First-principles data

rSCAN run on InPO4 in F-43m finished: calculated band gap = 3.97 eV [measured: InPO4 (orthorhombic, Cmcm): band gap = 4.5 eV]
PBEsol run on CsKPdCl4 in Pmmm, +3% biaxial strain in the (001) plane finished: lowest optical phonon at the zone centre (negative if imaginary) = 56.41 cm⁻¹, mean electronic relative permittivity = 2.683, long-wavelength refractive index (mean over directions) = 1.638
evGW@r²SCAN run on wurtzite MgTe in P6_3mc, No. 186 finished: calculated band gap = 3.99 eV [measured: band gap = 3.49 eV (β, wurtzite, direct)]
r2SCAN run on Rb2ThBr2I4 in C2/m, No. 12 finished: mean distance from the Rb site to its 11 nearest neighbours = 4.101 Å
PBEsol+U run on lead titanium tin oxide (Pb2TiSnO6) in P4mm, No. 99 finished: hole mass (harmonic mean over directions) = 0.689 m_e
PBEsol run on iridium platinum silicide (Ir3PtSi4) in P4/mmm, No. 123 finished: volume = 13.3 Å³/atom
PBEsol run on Ba2LuO3F in P4/nmm, No. 129 finished: volume = 17.6 Å³/atom
PBEsol run on titanium tantalum cobalt germanide (TiTaCo2Ge2) in P4mm, No. 99 finished: bulk modulus = 198 GPa